Calculated properties

DFT (r2SCAN) gives Sn segregated at the Σ3 (112)[1-10] symmetric tilt grain boundary in fcc Rh (one segregated atom for every 0.71 nm² of boundary) (remark: not checked against measurements) a solute segregation energy at the as-cleaved fracture surface, no redistribution to more stable sites, relative to a substitutional site in bulk Rh (negative means attraction to the surface) of -0.93 eV.